{"compound": "cubic MgPdNiIn", "space_group": "No. 216", "method": "HSE06", "remark": "doubtful: it includes the strain energy of another functional's geometry", "formation energy from the elements [eV atom⁻¹]": -0.53}
{"compound": "monoclinic BaMg9Al3", "space_group": "No. 12", "method": "r2SCAN", "electronic DOS in a window of about ±0.4 eV centered on the Fermi energy [states/eV per atom]": 0.389}